Calculated properties

formula & symmetry & system & theory & result \\
\hline
BiSbTe & P4/nmm & - & r²SCAN+rVV10 & average volume per atom 33.6 Å³ per atom \\
AlTi2B2 & P-6m2 & - & phonons alone in PBEsol, at 300 K & electron mean free path at 300 K 12.6 nm \\
CaOHF & Pnma & - & DFT-r2SCAN & E_f -2.83 eV per atom \\
Rb2Ge2O5 & R32 & gap: G0W0 & the Bethe-Salpeter equation (on r²SCAN's bands, from G0W0's gap) & calculated energy of the lowest optically active exciton (with Eg from G0W0) 5.20 eV \\
delafossite silver ferrite & R-3m & - & DFT-r2SCAN & hole effective mass in the heaviest direction 1.80 m₀; vertical energy spacing from the valence band edge to the next band below 0.38 eV; closest approach in energy of the next band to the lowest conduction band in the vicinity of the CBM 0.10 eV; minimum energy spacing between the highest and second-highest valence bands near the band edge 0.00 eV \\
Mn3As2 & P-3m1 & - & DFT-HSE06 & calculated direct gap Eg^dir 1.55 eV \\
strontium nitride fluoride & R-3m & - & DFT-r2SCAN & ion-clamped dielectric constant 4.27; frequency of the softest optical mode at the Brillouin-zone center 108 cm⁻¹; frequency of the highest optical mode at the Γ point (LO–TO splitting included) 481 cm⁻¹; average frequency ω_avg of the polar lattice vibrations 149 cm⁻¹ \\
Hf2PbN3 & P-3m1 & - & r²SCAN+rVV10 & average volume per atom 14.4 Å³ per atom \\